Computed values

Compound, Case, Method, Remark, Result
gas-phase reaction GaBr3(SMe2) → GaBr3 + Me2S, -, a collision-limit estimate on CCSD(T)//PBE0-D3(BJ), not checked against measurements, log10 of an upper bound on the high-pressure rate constant in s⁻¹ (200 °C) 6.3; log10 of an upper bound on the high-pressure rate constant in s⁻¹ (300 °C) 8.4; log10 of an upper bound on the high-pressure rate constant in s⁻¹ (400 °C) 9.9
gas-phase reaction Cu(hfac)2(NCMe) → Cu(hfac)2 + MeCN, "NCMe: acetonitrile, hfac: hexafluoroacetylacetonato", a collision-limit estimate on PBE0-D3(BJ), not checked against measurements, log10 of an upper bound on the high-pressure rate constant in s⁻¹ (200 °C) 12.5
gas-phase reaction TaCl5(NH2Me) → TaCl5 + MeNH2, -, a collision-limit estimate on ωB97M-V//PBE0-D3(BJ), not checked against measurements, log10 of an upper bound on the high-pressure rate constant in s⁻¹ (200 °C) 3.7; log10 of an upper bound on the high-pressure rate constant in s⁻¹ (300 °C) 6.2; log10 of an upper bound on the high-pressure rate constant in s⁻¹ (400 °C) 7.9
the gas-phase reaction Bi(NHMe)3 → Bi(NHMe)2 + NHMe, -, a collision-limit estimate on CCSD(T)//PBE0-D3(BJ), not checked against measurements, log10 of an upper bound on the high-pressure rate constant in s⁻¹ (200 °C) -4.9; log10 of an upper bound on the high-pressure rate constant in s⁻¹ (300 °C) -0.7; log10 of an upper bound on the high-pressure rate constant in s⁻¹ (400 °C) 2.3
gas-phase reaction Si(NEt2)(OMe)3 → Si(NEt2)(OMe)2 + OMe, -, a collision-limit estimate on r2SCAN-D4//PBE0-D3(BJ), not checked against measurements, log10 of an upper bound on the high-pressure rate constant in s⁻¹ (200 °C) -32.7; log10 of an upper bound on the high-pressure rate constant in s⁻¹ (300 °C) -23.6; log10 of an upper bound on the high-pressure rate constant in s⁻¹ (400 °C) -17.2
gas-phase reaction HfCp2(OEt)2 → HfCp2(OEt) + OEt, -, a collision-limit estimate on ωB97M(2)//PBE0-D3(BJ), not checked against measurements, log10 of an upper bound on the high-pressure rate constant in s⁻¹ (200 °C) -25.8; log10 of an upper bound on the high-pressure rate constant in s⁻¹ (300 °C) -17.6; log10 of an upper bound on the high-pressure rate constant in s⁻¹ (400 °C) -11.9
the gas-phase reaction PH2(OiPr) → PH2 + OiPr, -, a collision-limit estimate on ωB97M(2)//PBE0-D3(BJ), not checked against measurements, log10 of an upper bound on the high-pressure rate constant in s⁻¹ (200 °C) -19.0; log10 of an upper bound on the high-pressure rate constant in s⁻¹ (300 °C) -12.4; log10 of an upper bound on the high-pressure rate constant in s⁻¹ (400 °C) -7.8
gas-phase reaction NbF5(AsH3) → NbF5 + AsH3, -, a collision-limit estimate on ωB97M(2)//PBE0-D3(BJ), not checked against measurements, log10 of an upper bound on the high-pressure rate constant in s⁻¹ (200 °C) 13.0